Formula & System & Method & Remark & Result \\
\hline
substitutional Zn on an Hf site near the amorphous HfO$_2$/amorphous InGaZnO$_4$ interface & 2.6 Å from interface 2 in a-HfO$_2$, coordinated by 6 O & HISS & one site in one model; a metastable level in HSE06; includes a wider rearrangement of the stack; involves a charge at which the stack's own anions bond to each other; not converged with the cell's size; the same calculation in HSE06 missed its lab check & ε(+1/0) − E$_{VBM}$, a-InGaZnO$_4$ 2.30 eV \\
substitutional C on an O site with added H near the amorphous Al$_2$O$_3$/amorphous InGaZnO$_4$ interface & d$_{int}$ = 1.2 Å (in a-InGaZnO$_4$, from interface #1) & r²SCAN & one site in one model; one charge is only metastable; the glass itself may hold the carrier; the passivant doesn't stay bonded at the defect; includes a wider rearrangement of the stack; its depth differs with its charge; the same calculation in HSE06 missed its lab check & ε(+5/+1) − E$_{VBM}$, a-InGaZnO$_4$ 2.18 eV; ε(+1/-1) − E$_{VBM}$, a-InGaZnO$_4$ 2.37 eV \\
O vacancy with added N near the amorphous SiO$_2$/amorphous InGaZnO$_4$ interface & d$_{int}$ = 6.4 Å (in a-InGaZnO$_4$, from interface #1) & HSE06 & one site in one model; the defect moves or rebonds away from this site; includes a wider rearrangement of the stack; an unsure charge correction; this method missed its lab check & ε(+5/+4) − E$_{VBM}$, a-InGaZnO$_4$ 1.61 eV \\